DFT results

Aurivillius-phase strontium bismuth tantalate (Cmc2₁, no. 36) was studied in a learned potential, harmonic, on a structure that the potential relaxed and DFT didn't, where its minimum optical mode frequency at Γ from a machine-learning force field (MLFF, imaginary modes negative) equals 38 cm^-1, its highest Γ-point phonon frequency without LO-TO splitting (machine-learning potential) equals 938 cm^-1, its MLIP-predicted frequency of the softest cell-doubling mode (negative for an unstable mode) equals 27 cm^-1, its most negative phonon frequency (MLIP, 0 if no imaginary modes) equals 0 cm^-1, its phonon ω_max (MLIP) equals 939 cm^-1 and its average phonon frequency from a machine-learning interatomic potential equals 317 cm^-1.

L12 Pt₃Sc was studied in a learned potential, harmonic, on a structure that the potential relaxed and DFT didn't, where its minimum optical mode frequency at Γ from a machine-learning force field (MLFF, imaginary modes negative) equals 129 cm^-1, its highest Γ-point phonon frequency without LO-TO splitting (machine-learning potential) equals 245 cm^-1, its MLIP-predicted frequency of the softest cell-doubling mode (negative for an unstable mode) equals 93 cm^-1, its most negative phonon frequency (MLIP, 0 if no imaginary modes) equals 0 cm^-1, its phonon ω_max (MLIP) equals 276 cm^-1 and its average phonon frequency from a machine-learning interatomic potential equals 155 cm^-1.

triclinic Sn₃Cu₈GeS₁₂ (P1, no. 1) was studied in a learned potential, harmonic, on a structure that the potential relaxed and DFT didn't, where its minimum optical mode frequency at Γ from a machine-learning force field (MLFF, imaginary modes negative) equals 44 cm^-1, its highest Γ-point phonon frequency without LO-TO splitting (machine-learning potential) equals 409 cm^-1, its MLIP-predicted frequency of the softest cell-doubling mode (negative for an unstable mode) equals 28 cm^-1, its most negative phonon frequency (MLIP, 0 if no imaginary modes) equals 0 cm^-1, its phonon ω_max (MLIP) equals 419 cm^-1 and its average phonon frequency from a machine-learning interatomic potential equals 201 cm^-1.

Within a learned potential, harmonic, on a structure that the potential relaxed and DFT didn't, orthorhombic FeY₂₀Si₁₁ (Amm2, no. 38) (element: Fe) is found to have a minimum optical mode frequency at Γ from a machine-learning force field (MLFF, imaginary modes negative) of -23 cm^-1, a highest Γ-point phonon frequency without LO-TO splitting (machine-learning potential) of 297 cm^-1, a MLIP-predicted frequency of the softest cell-doubling mode (negative for an unstable mode) of 20 cm^-1, a most negative phonon frequency (MLIP, 0 if no imaginary modes) of -23 cm^-1 and a phonon ω_max (MLIP) of 297 cm^-1.

Within a learned potential, harmonic, on a structure that the potential relaxed and DFT didn't, ScNb(PO4)2(SO4) (Cc) is found to have a minimum optical mode frequency at Γ from a machine-learning force field (MLFF, imaginary modes negative) of 24 cm^-1, a highest Γ-point phonon frequency without LO-TO splitting (machine-learning potential) of 1367 cm^-1, a MLIP-predicted frequency of the softest cell-doubling mode (negative for an unstable mode) of 7 cm^-1, a most negative phonon frequency (MLIP, 0 if no imaginary modes) of 0 cm^-1, a phonon ω_max (MLIP) of 1367 cm^-1 and an average phonon frequency from a machine-learning interatomic potential of 518 cm^-1.

monoclinic WTa₁₈Ge₁₁ (C2, no. 5) (element: W) was studied in a learned potential, harmonic, on a structure that the potential relaxed and DFT didn't, where its minimum optical mode frequency at Γ from a machine-learning force field (MLFF, imaginary modes negative) equals 17 cm^-1, its highest Γ-point phonon frequency without LO-TO splitting (machine-learning potential) equals 289 cm^-1, its MLIP-predicted frequency of the softest cell-doubling mode (negative for an unstable mode) equals 14 cm^-1, its most negative phonon frequency (MLIP, 0 if no imaginary modes) equals 0 cm^-1, its phonon ω_max (MLIP) equals 290 cm^-1 and its average phonon frequency from a machine-learning interatomic potential equals 161 cm^-1.

tetragonal TiZr₃O₈ (I-42m, no. 121) was studied in a learned potential, harmonic, on a structure that the potential relaxed and DFT didn't, where its minimum optical mode frequency at Γ from a machine-learning force field (MLFF, imaginary modes negative) equals 113 cm^-1, its highest Γ-point phonon frequency without LO-TO splitting (machine-learning potential) equals 754 cm^-1, its MLIP-predicted frequency of the softest cell-doubling mode (negative for an unstable mode) equals -18 cm^-1, its most negative phonon frequency (MLIP, 0 if no imaginary modes) equals -33 cm^-1 and its phonon ω_max (MLIP) equals 914 cm^-1.

monoclinic Hf₄BeSr₂₃O₃₂ (Cm, no. 8) was studied in a learned potential, harmonic, on a structure that the potential relaxed and DFT didn't, where its minimum optical mode frequency at Γ from a machine-learning force field (MLFF, imaginary modes negative) equals 67 cm^-1, its highest Γ-point phonon frequency without LO-TO splitting (machine-learning potential) equals 847 cm^-1, its MLIP-predicted frequency of the softest cell-doubling mode (negative for an unstable mode) equals 44 cm^-1, its most negative phonon frequency (MLIP, 0 if no imaginary modes) equals 0 cm^-1, its phonon ω_max (MLIP) equals 862 cm^-1 and its average phonon frequency from a machine-learning interatomic potential equals 275 cm^-1.